We ran optB88-vdW//rev-vdW-DF2 on the (201) surface of RhSi (space group Pnma) (outer planes as cut: Rh/Si/Si/Rh at depths of 0.0/0.3/0.7/1.1 Å, axes: 5.6 × 3.1 × 6.4 Å) (remark: not checked against measurements) and found that its surface energy σ is 2.27 J/m².

We ran one-shot HSE06 on r2SCAN+rVV10 orbitals and geometries on a freestanding (010)-oriented Hf0.5Zr0.5O2 thin film 12 cation layers thick, cut from the ferroelectric orthorhombic Pca2_1 phase (adsorbate-free, polar along c, Hf and Zr ordered in alternate layers) (remark: not checked against measurements) and found that its surface energy σ (mean of both faces) is 1.83 J/m², its ΔE_tot w.r.t. the bulk P21/c phase is 319.3 meV per cation and its energy of the uncleaved crystal above the bulk monoclinic phase (space group P21/c) is 66.1 meV per cation.

When a free-standing (001) film of 10 cation layers cut from rutile (P42/mnm) TiO2 (2×2 cell, with 2 H2O taken up on each face per 84 Å² cell) is calculated with LDA on r2SCAN+rVV10 geometries (remark: the same calculation in r2SCAN+rVV10 missed its lab check), the surface energy σ (mean of both faces, relative to the crystal and free H2O at 0 K) is 1.00 J/m² and the total-energy change on adsorption per H2O added to the pristine slab (negative if stabilizing) is -1.551 eV.

When a free-standing α-Al2O3(11-20) slab (corundum, R-3c) with 6 cation layers (top and bottom surfaces each with 1 H2O added per 36 Å², Miller indices of the 4.8 × 4.8 × 13.0 Å cell) is calculated with one-shot HSE06 on r2SCAN+rVV10 orbitals and geometries (remark: the same calculation in r2SCAN+rVV10 missed its lab check), the surface energy σ (mean of both faces, relative to the crystal and free H2O at 0 K) is 1.16 J/m² and the total-energy change on adsorption per H2O added to the pristine slab (negative if stabilizing) is -2.149 eV.

We ran one-shot HSE06 on r2SCAN+rVV10 orbitals and geometries on a T-phase (P42/nmc) ZrO2 (110) film with 6 layers of metal ions and vacuum on both sides (indexed with a = 3.6 Å, b = 3.6 Å, c = 5.2 Å, 1 × (3 O → 2 N) per face per 26 Å² cell) (remark: not checked against measurements; it may have no barrier to the lower form; only metastable) and found that its surface energy σ (mean of both faces, relative to the crystal and free NH3 and H2O at 0 K) is 4.58 J/m², its E_rel w.r.t. bulk monoclinic P21/c, NH3(g) and H2O(g) at 0 K is 1356.2 meV per cation, its reaction energy per 3 O replaced by 2 N in the bare film, consuming NH3 and releasing H2O (negative if favorable) is 4.610 eV and its IE shift vs. bare film (from bulk E_v, avg. of both faces) is -0.68 eV.

We ran LDA on rescaled PBEsol geometries on the (100) surface of Mo (space group Im-3m) (no reconstruction) (remark: not checked against measurements) and found that its surface energy σ is 3.70 J/m². Experiment gives Mo (Im-3m) a mean surface energy of 2.6 J/m².

We ran PBEsol on r2SCAN+rVV10 geometries on a freestanding (010)-oriented HfO2 thin film 6 cation layers thick, cut from the ferroelectric orthorhombic Pca2_1 phase (P ∥ c, 2 H2O(ads) per face, 26 Å² cell) (remark: the same calculation in r2SCAN+rVV10 missed its lab check) and found that its surface energy σ (mean of both faces, relative to the crystal and free H2O at 0 K) is -0.20 J/m² and its total-energy change on adsorption per H2O added to the pristine slab (negative if stabilizing) is -1.736 eV.

We ran one-shot HSE06 on r2SCAN+rVV10 orbitals and geometries on an unsupported (-201) thin film of β-phase (C2/m) Ga2O3 with a thickness of 6 cation layers (indexed using lattice parameters 12.2, 3.0 and 5.8 Å, applied biaxial strain of -2%, nothing adsorbed) (remark: not checked against measurements) and found that its surface energy σ (mean of both faces, relative to the equally strained crystal) is 1.10 J/m², its energy relative to the bulk β (C2/m) phase without strain is 271.6 meV per cation and its energy of the equally strained crystal that it was cut from relative to the bulk β (C2/m) phase without strain is 26.0 meV per cation.

We ran LDA on rescaled PBEsol geometries on the (210) surface of WSi2 (C11b structure, unreconstructed, vicinal to (110)) (remark: not checked against measurements) and found that its surface energy σ is 2.82 J/m².

We ran LDA on rescaled PBEsol geometries on the (4 3 -1) free surface of Ta (space group Im-3m) (stepped surface with (110) terraces, unreconstructed) (remark: not checked against measurements) and found that its surface energy σ is 2.88 J/m².

When a free-standing (11-20) film of 4 cation layers cut from hexagonal (P-3m1) La2O3 (indices in the a, b, c = 3.9, 3.9, 6.1 Å setting, adsorbate-free) is calculated with one-shot HSE06 on r2SCAN+rVV10 orbitals and geometries (remark: not checked against measurements), the surface energy σ (mean of both faces) is 1.02 J/m² and the energy relative to the bulk hexagonal (P-3m1) phase is 658.6 meV per cation.

When the (10-10) surface of NbSi2 (space group P6422) (outer planes as cut: Si/Nb2/Si/Si2 at depths of 0.0/0.8/1.5/2.2 Å) is calculated with r2SCAN+rVV10//rev-vdW-DF2 (remark: not checked against measurements), the surface energy σ (at mid-range chemical potentials) is 2.88 J/m².

We ran rev-vdW-DF2 on the (110) surface of Mo5Si3 (space group I4/mcm) (outer planes as cut: Mo2/Mo2Si2/Mo2/Si at depths of 0.0/1.4/2.7/3.6 Å, axes: 9.7 × 9.7 × 4.9 Å) (remark: not checked against measurements) and found that its surface energy σ (at mid-range chemical potentials) is 3.27 J/m², its surface energy σ (Si-poor limit) is 3.24 J/m² and its surface energy σ (Si-rich limit) is 3.30 J/m².

When a freestanding (11-20)-oriented film of wurtzite GaN (P63mc, 10 cation layers thick) (3 HF adsorbed on each surface per 29 Å² cell) is calculated with PBEsol on r2SCAN+rVV10 geometries (remark: not checked against measurements), the surface energy σ (mean of both faces, relative to the crystal and free HF at 0 K) is -1.11 J/m², the total energy referenced to the bulk P63mc wurtzite crystal and isolated HF molecules (T = 0 K) is -199.2 meV per cation and the total-energy change on adsorption per HF added to the pristine slab (negative if stabilizing) is -1.774 eV.

When the (3 3 -1) free surface of NiAl (space group Pm-3m) (miscut from (110), not reconstructed, second most favorable edge in PBEsol at the middle of the chemical potential range, most undercoordinated atom Ni with 7 neighbors, 0.5 Al atoms per period short of the bulk-plus-terrace count) is calculated with r2SCAN+rVV10 on rescaled PBEsol geometries (remark: not checked against measurements), the surface energy σ (chemical potentials midway between the pure elements' limits) is 2.40 J/m².

We ran rev-vdW-DF2 on the (102) surface of PtSi (space group Pnma) (outer planes as cut: Si/Si/Pt/Si at depths of 0.0/0.1/0.3/0.4 Å, axes: 5.7 × 3.6 × 6.0 Å) (remark: not checked against measurements) and found that its surface energy σ (at mid-range chemical potentials) is 1.98 J/m², its surface energy σ (Si-poor limit) is 2.07 J/m² and its surface energy σ (Si-rich limit) is 1.89 J/m².